Computed values

1. (101) face of alpha-cristobalite SiO₂ carrying 4.9 hydroxyls per square nanometre as single silanols, surface O atom (bonded to H and Si, and to Al of the adsorbate; 0.1 Å above the adsorbate-free surface's top heavy atom) beside intact adsorbed AlMe2F, adsorbate coverage of 0.61 per nm²: r²SCAN ΔSCF on r²SCAN+rVV10 geometries (remark: its lab check passed, but had no case like this) O 1s core-level binding energy (CLBE, from the surface's pre-adsorption vacuum level, aligned to one measured peak) 540.02 eV, O 1s binding energy shift relative to the substrate peak 2.04 eV, initial-state component of the O 1s binding energy shift with respect to the substrate line 1.66 eV, O 1s final-state shift vs. the substrate line 0.38 eV
2. bare Al(111), O atom (bonded to O, and to Al of the surface; one of 2 alike) of intact adsorbed O3, coverage 0.91 per nm²: PBEsol ΔSCF on r²SCAN+rVV10 geometries (remark: its lab check passed, but had no case like this; at best metastable, as a reacted form is lower) Fermi-referenced O 1s XPS binding energy calibrated to a single measured peak 530.87 eV
3. non-crystalline HfO₂ carrying 6.7 OH per nm² of surface, surface O atom (bonded to Hf, and to Si of the adsorbate; accepting an H bond from O; level with the adsorbate-free surface's top heavy atom) beside the adsorbed product of the step O-H* + SiMe3(NMe2) → O-SiMe3* + HNMe2, adsorbate coverage of 0.84 per nm²: r²SCAN ΔSCF on r²SCAN+rVV10 geometries (remark: its lab check passed, but had no case like this; one small patch, and a learned potential made the glass; the product may have lower forms) O 1s core-level binding energy (CLBE, from the surface's pre-adsorption vacuum level, aligned to one measured peak) 534.89 eV, O 1s binding energy shift relative to the substrate peak 0.54 eV, initial-state component of the O 1s binding energy shift with respect to the substrate line -0.19 eV, O 1s final-state shift vs. the substrate line 0.73 eV
4. adsorbate-free Ru (0001) facet, O atom (bonded to 2 H, and to Ru of the surface) of intact adsorbed H2O, adsorbate coverage of 0.99 per nm²: RPBE ΔSCF on r²SCAN+rVV10 geometries Fermi-referenced O 1s XPS binding energy calibrated to a single measured peak 533.14 eV
5. bare amorphous Al2O3, surface O atom (bonded to 2 Al, and to Si of the adsorbate; 0.1 Å above the adsorbate-free surface's top heavy atom) beside reacted SiH4 (split into SiH3 (on O) and H (on Al)), coverage 0.90 per nm²: r²SCAN ΔSCF on r²SCAN+rVV10 geometries (remark: its lab check passed, but had no case like this; one small patch, and a learned potential made the glass; other products may be lower) O 1s core-level binding energy (CLBE, from the surface's pre-adsorption vacuum level, aligned to one measured peak) 537.98 eV, O 1s binding energy shift relative to the substrate peak 1.11 eV, initial-state component of the O 1s binding energy shift with respect to the substrate line 0.87 eV, O 1s final-state shift vs. the substrate line 0.24 eV
6. amorphous InGaZnO4 with 6.9 OH per nm², surface O atom (bonded to Ga and In, and to C of the adsorbate; 2.6 Å below the adsorbate-free surface's top heavy atom) beside intact adsorbed CO, coverage 0.86 per nm²: r²SCAN ΔSCF on r²SCAN+rVV10 geometries (remark: its lab check passed, but had no case like this; one small patch, and a learned potential made the glass; the surface is metastable, as it has a lower form; at best metastable, as a reacted form is lower; a bond of the surface opens) O 1s core-level binding energy (CLBE, from the surface's pre-adsorption vacuum level, aligned to one measured peak) 536.65 eV, O 1s binding energy shift relative to the substrate peak 2.10 eV, initial-state component of the O 1s binding energy shift with respect to the substrate line 1.43 eV, O 1s final-state shift vs. the substrate line 0.67 eV
7. gaseous pivalic acid (tBuCOOH), O atom (bonded to H and C), molecule in isolation: r²SCAN ΔSCF on r²SCAN+rVV10 geometries O 1s BE (vs. E_vac, one-point calibration to experiment) 539.82 eV, O 1s CLS relative to O coordinated to 2 H in an isolated H₂O molecule -0.08 eV, initial-state contribution to the O 1s core-level shift relative to O bonded to 2 H in gas-phase H₂O 1.21 eV, final-state effect on the O 1s core-electron binding energy shift from O bonded to 2 H in gaseous H₂O -1.29 eV
8. adsorbate-free Ir (111) facet, O atom (in CO; bonded to C; one of 2 alike) of reacted Mo(CO)6 (split into C4MoO4 (on Ir) and 2 × CO (on Ir)), adsorbate coverage of 0.98 per nm²: r²SCAN ΔSCF on r²SCAN+rVV10 geometries (remark: its lab check passed, but had no case like this; other products may be lower) Fermi-referenced O 1s XPS binding energy calibrated to a single measured peak 532.03 eV